First-principles data

[r2SCAN+rVV10] Ir_5 cluster supported on a MoS2 monolayer, without surface reaction (remark: this method missed its lab check; the flat form isn't level): energy of the heaped or upright form less the flat-lying form = -1.27 eV
[r2SCAN+rVV10] Ta_2 on the α-cristobalite SiO2(101) surface, surface F concentration 4.9 nm⁻², without surface reaction (remark: this method missed its lab check; an atom lies within the surface; rests on an intact structure that is metastable against reacting with the surface): energy of the heaped or upright form less the flat-lying form = 1.37 eV
[RPBE] Pt3 cluster adsorbed on clean TiN(100), without surface reaction (remark: the same calculation in r2SCAN+rVV10 missed its lab check): energy of the heaped or upright form less the flat-lying form = -0.02 eV